Computed values

compound & symmetry & system & functional & remark & result \\
\hline
PdNi$_{3}$GeSi$_{3}$ & No. 146 & point defect Zn$_\text{Pd}$, 1 in 4 & HSE06 & doubtful: it includes the strain energy of another functional's geometry & substitution energy E$_{sub}$ 2.5 eV \\
Ti$_{6}$FeCo & No. 12 & - & MACE-MPA-0 (machine-learned potential) & - & volume per atom 15 Å³/atom \\